r2SCAN+rVV10 gives PtThBr in P4/nmm an enthalpy of formation of -1.4 eV atom⁻¹.
r2SCAN+rVV10 predicts that SnNbS$_{2}$ in P6$_{3}$/mmc has a density of 5.48 g/cm^3, an energy above the convex hull of competing phases of -20 meV per atom, an atomisation energy per atom of 5.11 eV atom⁻¹ and a DOS at the Fermi level of 0.27 per eV per atom. Measurements on SnNbS2 (P63/mmc) find a density of 5.51 g/cm³ (X-ray density, X-ray powder diffraction).
DD-r2SCANH with spin-orbit coupling gives lutetium tribromide (LuBr$_{3}$) in R-3 a calculated band gap E$_{g}$ of 6.6 eV.
GGA-PBE gives Ti$_{5}$SnS$_{4}$ in P-6m2 a bulk modulus of 127 GPa.